{"formula": "low-density amorphous InGaZnO4 (5.53 g/cm³)", "case": "H atom (neighbours Zn at 1.69 Å (which has 4 O), In at 2.43 Å (4 O); nearest O at 2.27 and 2.60 Å) with the most spin in its sphere at interstitial H (charge 0; as H on metal; nearest metals Zn at 1.7 Å, In at 2.4 Å, Zn at 2.7 Å, Zn at 3.0 Å and Zn at 3.8 Å)", "xc": "HSE06 on r2SCAN geometries", "remark": "a learned potential made the glass; the structure isn't a minimum in HSE06; this form is never the stable one in HSE06", "¹H Fermi contact hyperfine coupling [MHz]": 928, "smallest-magnitude eigenvalue of the ¹H hyperfine matrix [MHz]": 925, "principal value of A(¹H) with the second-largest magnitude [MHz]": 929, "largest-magnitude principal value of the ¹H hyperfine tensor [MHz]": 931}